Computed values

tetragonal cupric oxide (P4₂/mmc, #131), (101) slab, 5.1 Å thick film
functional: DFT (PBEsol)
vacuum work function: 5.62 eV
expt.: CuO (tenorite, C2/c): work function = 5.3 eV